Simulation summary

Task: estimate the DFT-HSE06 result for triclinic ordered Sc2Hf1.5Zr1.5Co2 [P-1, no. 2].
Answer: calculated energy gap 0.00 eV

Q: What does DFT-PBEsol give for the (110) cubic RuMnNbTi surface [F-43m, no. 216] (6.5 Å film)?
A: The calculated energy gap is 0.00 eV.